Within DFT-PBEsol, InVC2 [R3m] is found to have an electron effective mass of 0.72 m_e.
Al2B2N3As [#187] was studied in LDA+SOC, where its electron effective mass equals 0.15 m_e.
ScSb3Se3Te3 [Cm] was studied in PBE+D3(BJ) (remark: doubtful), where its electron effective mass equals 0.24 m_e.
Within PBEsol+D3(BJ), ordered AlAs0.5Sb0.5 [#160] is found to have an electron effective mass of 0.11 m_e.
CaKCO3F [#187] ((0001) biaxial strain, ε_∥ = +2%, ε_⊥ = 0) was studied in vdW-DF-cx, where its electron effective mass equals 0.60 m_e.
Within r2SCAN+D3(BJ)-ATM, AlB3N4 [Imm2] (at 6 GPa) is found to have an electron effective mass of 0.51 m_e.
Within PW91, ordered KTa0.5Nb0.5O3 [#160] is found to have an electron effective mass of 0.54 m_e.
ordered Ga0.5AlIn0.5O3 [#146] ([1-100]–[0001] shear strain: +1.5%) was studied in DFT-PBEsol (remark: doubtful: the differences between the cells may be largely numerical noise or rounding), where its electron effective mass equals 0.29 m_e.
Ge2Sb2SeTe4 [Cm] was studied in DFT-PBE (remark: doubtful: the gap is so narrow that the bands may be inverted), where its electron effective mass equals 0.09 m_e.
Within DFT-PBE, HfSi5N8 [I-4] (on the lattice of HfGe5N8) is found to have an electron effective mass of 0.33 m_e.
Within PBE+D3(BJ), ordered Ti0.5Zr0.5S2 [#156] (-0.75% uniaxial strain parallel to [11-20]) (remark: doubtful: the gap is so narrow that the bands may be inverted) is found to have an electron effective mass of 0.95 m_e.
Within rev-vdW-DF2, Ge4S2SeTe [Pm] (+2% biaxial strain in the (001) plane, other dimensions held) is found to have an electron effective mass of 0.18 m_e.
Li2HCl [#127] was studied in DFT-r2SCAN, where its electron effective mass equals 0.48 m_e.
Within PBEsol+D3, ordered In0.75Ga0.25Se0.75S0.25 [#156] (P = 8 GPa) is found to have an electron effective mass of 0.30 m_e.
Within SCAN, ordered Ge0.5Si0.5O2 [#150] (+2% biaxial strain parallel to (0001)) is found to have an electron effective mass of 0.57 m_e.
wurtzite H4NF (-0.5% biaxial strain parallel to (0001)) was studied in DFT-PBEsol, where its electron effective mass equals 0.54 m_e.
GeC [#216] (in the SiC lattice) was studied in DFT-r2SCAN, where its electron effective mass equals 0.31 m_e.
Within PBE+D3(BJ), Mg3CaH8 [#71] (P = 1.5 GPa) is found to have an electron effective mass of 0.63 m_e.
Sn3S2Se4 [#164] was studied in rev-vdW-DF2, where its electron effective mass equals 0.31 m_e.
Within WC, vacancy-ordered double perovskite PtCs2Cl6 ((001) biaxial strain, ε_∥ = +1.5%, ε_⊥ = 0) is found to have an electron effective mass of 0.91 m_e.
Within GLLB-SC, tetragonal WO3 [#130] (+3.6% biaxial strain parallel to (001)) (remark: doubtful) is found to have an electron effective mass of 0.38 m_e. As measured, unstrained WO3 (P21/c) has an electron mass of 0.9 m_e (298 K, approximate value).
GeF2 [#19] was studied in DFT (LDA), where its electron effective mass equals 1.10 m_e.
Within LAK, Pb2Ge3C5 [#5] is found to have an electron effective mass of 0.13 m_e.
Within rev-vdW-DF2, AlB5N6 [#8] (remark: doubtful) is found to have an electron effective mass of 0.51 m_e.